{"formula": "a-InGaZnO4 model prepared by cooling at 270 K/ps", "case": "O atom (bonded to 1 In and 3 Zn; to 4 Zn without the defect; 2.80 Å from the defect) at interstitial H (charge -1; as a hydroxyl; nearest metals Ga at 2.5 Å, Zn at 2.6 Å, Zn at 2.7 Å, In at 2.7 Å and Zn at 2.8 Å)", "xc": "HSE06 on r²SCAN geometries", "remark": "such values missed their lab check; a learned potential made the glass; it may ionize in a larger cell; metals trap two of the electrons, and in HSE06 such forms are almost never as stable as charge +1; includes a lasting rearrangement of the glass", "quadrupole coupling C_Q of ¹⁷O [MHz]": 3.15}